Within DFT-PBEsol, tetragonal LaCoCuSi2 (I-4m2, tetragonal) is found to have a lattice parameter a of 4.076 angstrom, a cell parameter along the c axis of 9.710 angstrom, a calculated density of 6.537 g/cm³ and an average nearest-neighbor distance ⟨dNN⟩ of 2.507 angstrom.

orthorhombic BaSrZrTiO6 (Pmmm, orthorhombic) was studied in DFT-PBE, where its calculated Eg (direct) equals 2.398 eV.

NbSnO4 (R-3m) was studied in DFT (LDA), where its calculated VBM–CBM gap equals 0.00 eV.

Within MACE-MPA-0 (machine-learned potential), rhombohedral LaTlSSe (R3m, rhombohedral) is found to have an elastic modulus C44 of 16.02 GPa, a νH of 0.283, a speed of sound (longitudinal, polycrystalline) of 3.177 km/s, a polycrystalline transverse sound velocity of 1.748 km/s and a θD from elastic constants of 183.8 K.